Calculated properties

At the r²SCAN level, titanium-doped Ga2O3 in the α (R-3c) phase (Ti on 3.12% of Ga sites, 1.3×10²¹ Ti atoms per cm³) (periodic neutral dopants, r2SCAN lattice of the undoped material, dopant site symmetry 1, SOC not included) (remark: the same calculation in HSE06 missed its lab check; another form is close in energy, and other methods may prefer it; dopant states pin the Fermi level, so the carrier count is an estimate) shows a Fermi energy measured from the top of the valence band of 3.791 eV.
According to r²SCAN, Ge interstitial in a-Zr2Al2O7 (net charge +2, Fermi energy at midgap, cell average over ground-state sites) (remark: not checked against measurements; a learned potential made the glass) has an insertion energy relative to bulk Ge of 1.20 eV and a solution energy relative to an isolated Ge atom of -2.68 eV.
According to r²SCAN, an O atom (neighbours Ga at 1.81 Å (which has 4 O), Zn at 1.91 Å (4 O), In at 2.24 Å (5 O); 3.52 Å from the defect) at an O vacancy holding one H (charge -1; as H on metal; the missing O was bonded to 2 In and 2 Zn; nearest metals In at 1.7 Å, In at 2.1 Å, Zn at 2.3 Å, Zn at 2.3 Å and In at 3.2 Å) in amorphous phase of In-Ga-Zn-O with 4:2:3 cation stoichiometry (remark: not checked against measurements; a learned potential made the glass; metals trap two of the electrons, and in HSE06 such forms are almost never as stable as charge +1; without the cell's charged background, about 0.2 eV higher per unit of positive charge; with the core hole its sign may differ) has an initial-state O 1s core-level binding energy shift relative to the O average in the defect-free film of -0.30 eV and an initial-state chemical shift of the O 1s XPS binding energy from the same atom's defect-free value of -0.73 eV.
At the PBEsol ΔSCF on r2SCAN+rVV10 geometries level, a C atom (bonded to 2 O and C) of intact adsorbed acetic acid on bare (111)-oriented palladium surface (adsorbed at a surface density of 0.95 × 10¹⁴ per cm²) (remark: not checked against measurements) shows a C 1s CLS (reference: C bonded to 2 O and C in AcOH gas, adsorbate-free surface WF added) of -2.17 eV.